First-principles data

[DFT-r2SCAN] Zn3Sn gate electrode on amorphous Al2O3 (remark: a learned potential made the glass): vacuum work function of the separated metal slab = 4.244 eV, work per unit area to separate the interface without relaxation = 0.647 J/m2
[r2SCAN+rVV10 with HSE06 band edges] P-4m2 CdZnTe2(100) [zincblende (110)] on P-3m1 Pr2O2Se(0001) (remark: 4f levels left out): valence band discontinuity ΔE_v (positive if higher in the film) = 0.32 eV, conduction band discontinuity ΔE_c (positive if higher in the film) = -1.16 eV
[r2SCAN with HSE06 band edges] ZrTe3/Ge(110) Schottky contact (remark: this method failed its lab check): n-type SBH = 0.69 eV, p-type SBH = -0.03 eV
[r2SCAN+rVV10] I4/mcm Zr2Ni(110) on P63/mmc BN(0001): minimum interfacial distance = 2.42 Å, interface dipole Δ = 0.65 eV
[DFT-r2SCAN] TiPt3/ZnTe(001) Schottky contact: interfacial energy = 1.05 J/m2
[r2SCAN+rVV10] bilayer TaTe4Cl (remark: this method failed a lab check: work of separation): work of adhesion (W_ad) = 0.317 J/m2
[a dielectric-dependent hybrid + SOC] CaSnO3/LaScO3 interface on a (001) LaScO3 substrate (remark: this method failed a lab check: barrier for electrons): conduction band discontinuity ΔE_c (positive if higher in the second layer) = 2.327 eV
[HSE06 + SOC] MgS1−xSex (x = 0.625)/Hg0.5625Cd0.1875Mg0.25S0.9375Se0.0625 interface on a (001) InP substrate: conduction band discontinuity ΔE_c (positive if higher in the second layer) = -1.651 eV, valence band discontinuity ΔE_v (positive if higher in the first layer) = -0.597 eV, calculated band gap E_g of the first layer = 3.686 eV, calculated band gap E_g of the second layer = 1.438 eV